Calculated properties

crystal & space group & theory & remark & energy of formation [eV/atom] \\
\hline
C₁₈H₁₂F₄ & #2 & LDA & doubtful: it includes the strain energy of another functional's geometry & -0.2 \\